First-principles data

Task: estimate the G₀W₀@r2SCAN result for Ba2PbTiO6 [Pmc21].
Answer: theoretical band gap by G0W0, as the ionisation rates use it 2.06 eV, holes' onset of fast impact ionisation by G0W0 3.6 eV and lifetime of electrons 15 eV above the conduction bottom by G0W0 1.50 fs